Computed values

* cubic CoAl (space group Pm3̄m, #221), (110) cleavage, cut between atomic planes 1.99 Å apart, with Co and Al outermost on both sides: r2SCAN meta-GGA (remark: alternating moments, which are left out, would lower it) energy per unit area to pull the two half-crystals rigidly apart by 0.15 Å 0.170 J m-2, energy per unit area to pull the two half-crystals rigidly apart by 0.3 Å 0.584 J m-2, energy per unit area to pull the two half-crystals rigidly apart by 0.45 Å 1.117 J m-2, energy per unit area to pull the two half-crystals rigidly apart by 0.53 Å 1.420 J m-2, energy per unit area to pull the two half-crystals rigidly apart by 0.6 Å 1.686 J m-2, energy per unit area to pull the two half-crystals rigidly apart by 0.8 Å 2.407 J m-2